the reaction H2O* + Br* → HBr* + OH* on Mo(110) was studied in harmonic transition-state theory on optB88-vdW//rev-vdW-DF2 (remark: the same calculation in rev-vdW-DF2 missed its lab check on barriers), where its common logarithm of the rate constant of the forward reaction in s⁻¹ per site, at 200 °C and unit coverages equals 0.1, its common logarithm of the rate constant of the forward reaction in s⁻¹ per site, at 300 °C and unit coverages equals 2.3, its common logarithm of the rate constant of the forward reaction in s⁻¹ per site, at 400 °C and unit coverages equals 3.9 and its log₁₀(k_−1/s⁻¹), reverse step, per site with θ = 1 for each reacting adsorbate, T = 300 °C equals 11.6.

the H-transfer step from adsorbed CHCHC(O)CHC to the Ru(0001) surface, CHCHC(O)CHC* → CCHC(O)CHC* + H* was studied in harmonic transition-state theory on optB88-vdW//rev-vdW-DF2 (remark: the same calculation in rev-vdW-DF2 missed its lab check on barriers), where its log10(k_f/s⁻¹) at 200 °C equals 10.9, its log10(k_f/s⁻¹) at 300 °C equals 11.3, its log10(k_f/s⁻¹) at 400 °C equals 11.6 and its log₁₀(k_−1/s⁻¹), reverse step, per site with θ = 1 for each reacting adsorbate, T = 300 °C equals 8.4.